Simulation summary

## orthorhombic HgCdMgTe3 [Imm2, orthorhombic]
PBEsol results
formation energy: -0.44 eV per atom

## trigonal ordered Hf0.5Zr0.5Cl3 [P-31m, trigonal]
LDA results
density of states within about 0.4 eV of the Fermi level: 0.290 states/eV per atom

## monoclinic ZnCoMn2F8 [P2/m, monoclinic]
PBE results
magnetic moment: 1.08 μB per atom

## Cu2Ni, slab cut parallel to the (111) plane, about 13 Å thick
PBE results
lattice constant a: 3.889 Å
mean distance to the nearest neighbour: 2.350 Å
height between the outermost atoms: 10.49 Å

## trigonal CO2 [P3_121, trigonal], Ge incorporated on the C sublattice, 1 in 9
PBEsol results
substitution energy: -1.98 eV

## (10-10) dhcp Co surface, 4.3 Å film
PBE results
work function: 4.87 eV
experiment: Co (phase not stated): work function = 5 eV (clean surface in vacuum)

## monoclinic CuCo2 [C2/m, monoclinic]
MACE-MPA-0 (machine-learned potential) results
formation energy: 0.12 eV per atom

## rhombohedral ordered Ge0.5Si2.5N4 [R-3m, rhombohedral]
PBEsol results
lattice constant a: 5.528 Å
lattice constant c: 13.61 Å

## monoclinic GaIn2Sc3N6 [C2/m, monoclinic]
PBEsol results
remark: doubtful
electron effective mass: 0.63 electron masses

## monoclinic ordered Cs0.75Rb0.25O [C2, monoclinic]
PBEsol results
mean distance from Cs to its 6 nearest neighbours: 2.952 Å
mean distance from Rb to its 6 nearest neighbours: 2.893 Å

## W2MoS3Se3 [Cm], sheet, 2 layers
HSE06@PBE results
computed band gap: 1.72 eV

## omega-Ti, vanadium on a lattice site (11-fold site), 1 in 36
r2SCAN results
density of states within about 0.4 eV of the Fermi level: 1.015 states/eV per atom

## (001) orthorhombic Ge surface [Cmcm, orthorhombic], 6.6 Å film, hydrogen-capped
PBE results
remark: doubtful: the k-points may have missed a band edge, or a crossing of bands
electron affinity: 3.47 eV

## (10-10) rhombohedral YLaO3 surface [R32, rhombohedral], 6.9 Å film
r2SCAN results
ionization energy: 4.58 eV

## cubic Ni5Zr [F-43m, cubic], neutral Zr vacancy, 24-atom cell, Zr-rich
r2SCAN results
remark: doubtful: it includes the strain energy of another functional's geometry
formation energy: 5.61 eV

## monoclinic TiHfS2Se2 [Cm, monoclinic]
LDA (VWN) results
remark: doubtful
density of states within about 0.2 eV of the Fermi level: 0.136 states/eV per atom

## monoclinic ordered Ge1.5Si1.5N4 [Pm, monoclinic]
PBEsol results
formation energy: -0.67 eV per atom

## (100) orthorhombic NiPdGe2 surface [Pmn2_1, orthorhombic], 5.4 Å film
r2SCAN results
remark: doubtful: it includes the strain energy of another functional's geometry
surface energy: 1.24 J/m²

## (100) orthorhombic RuGeS surface [Pmn2_1, orthorhombic], 4.5 Å film
PBE results
mean distance to the nearest neighbour: 2.340 Å
distance between the film's outermost nuclei: 3.318 Å
shortest distance between two atoms: 2.278 Å

## Sc4InN5 [C2/m]
r2SCAN results
formation energy: -1.72 eV per atom

## cubic Co4MoHf [F-43m, cubic]
PBEsol results
lattice constant a: 6.643 Å

## Co2AlSi2 [P-3m1]
PBE results
lattice constant a: 3.940 Å
lattice constant c: 4.636 Å
density: 5.357 g/cm³
mean distance to the nearest neighbour: 2.296 Å
shortest distance between two atoms: 2.271 Å

## monoclinic ReWSe4 [Cm, monoclinic]
PBE+D3(BJ) results
volume: 19.7 Å³ per atom

## InZr2C MAX phase [P6_3/mmc, hexagonal], Ge incorporated on the In sublattice, 1 in 8
PBEsol results
substitution energy: -0.34 eV